orthorhombic Au2 Bi1 Sn1(100) [Pmmn] (t_film = 8.8 Å) was studied in DFT (PBEsol), where its surface energy equals 0.71 J/m2.

trigonal F6 Rb2 Rh1(112̄0) [P3̄m1] (t_film = 8.8 Å) was studied in HSE06 hybrid DFT, where its ionization potential equals 7.55 eV.

Within r2SCAN meta-GGA, the Pt_Bi (q = 0) defect in hexagonal Bi2 Pt1 Sr6 [P6̄2m] (supercell of 27 atoms) is found to have a density of states within about 0.4 eV of the Fermi level of 0.555 states/eV per atom.

C14 Laves phase LuRe₂(101̄0) (t_film = 9.2 Å) was studied in HSE06 hybrid DFT, where its density of states within about 0.2 eV of the Fermi level equals 0.424 states/eV per atom.

tetragonal B2 Nb3 [P4/mbm] was studied in r2SCAN meta-GGA, where its formation energy equals -0.72 eV/atom.

The (100) surface of Mn3Co4Ga [I4/mmm] (9.9 Å film) was studied in r2SCAN meta-GGA, where its density of states within about 0.2 eV of the Fermi level equals 0.761 states/eV per atom, its spin polarisation near the Fermi level equals 17.08 % and its largest spin moment on one atom equals 3.606 μB.

Within r2SCAN meta-GGA, orthorhombic Ga2 Ir1 Zr1(010) [Cmcm] (t_film = 9.7 Å) is found to have a work function of 3.87 eV.

The (11-20) surface of NaZrS2 [R-3m] (9.1 Å film) was studied in r2SCAN+SOC, where its surface energy equals 0.76 J/m2.

Ca2MgV2O8 [R-3m] was studied in DFT (PBEsol), where its volume equals 12.4 Å³/atom.

Fe2Co5PtNi4 [P-1] was studied in DFT (PBEsol), where its density of states within about 0.4 eV of the Fermi level equals 1.083 states/eV per atom, its spin polarisation near the Fermi level equals -51.59 %, its largest spin moment on one atom equals 2.636 μB and its energy of mixing from FePt3Ni2 and FeCo3Ni2 in the P-1 structure equals -2.745 meV/atom.

Within HSE06 hybrid DFT, the (010) surface of LaBiO2Se [P21/m] (8.1 Å film) is found to have an ionization potential of 4.78 eV.

trigonal N2 Ti1 Zr1(101̄0) [P3̄m1] (t_film = 6.3 Å) was studied in DFT (PBEsol) (remark: doubtful), where its density of states within about 0.2 eV of the Fermi level equals 0.508 states/eV per atom.